[MGGAC] Mn3BeTe4 (P3m1, trigonal), lattice fixed to that of BeCd3Te4: net magnetization = 1.87 Bohr magnetons per atom
[PBEsol+SOC] K2PtCl6-type RuK2Br6: net magnetization = 0.22 Bohr magnetons per atom
[WC] Sc3FeN (Pm-3m, cubic) (remark: doubtful): net magnetization = 0.23 Bohr magnetons per atom
[HSE06] PbFe2Ba3S9 (P-3m1, trigonal): net magnetization = 0.40 Bohr magnetons per atom